Calculated properties

| Crystal | Symmetry | Theory | Result |
|---|---|---|---|
| H2TeCl6 | C2/c | r2SCAN+rVV10 | hole mass 9° off the ab-plane normal 2.1 m0; valence-band hole effective mass at an angle of 9° to a 2.6 m0; hole effective mass along the b axis 4.0 m0 |
| SrCu2(SeO3)2Cl2 | P21 | r2SCAN | VB effective density of states at 300 K 6.1e+20 cm⁻³; ΔE to next VB (same spin) 0.00 eV; absolute energy difference between the majority- and minority-spin VBMs 0.04 eV |
| Sc2HfZn8 | C2/m | r2SCAN | cell volume per atom 16 Å3/atom |
| ordered MoTe0.5Se1.5 | P3m1 | r2SCAN+rVV10 shifted to the HSE06 gap | refractive index at 589 nm (E ⊥ c) 4.87; refractive index n in the crystallographic c direction at λ = 589 nm 3.69 |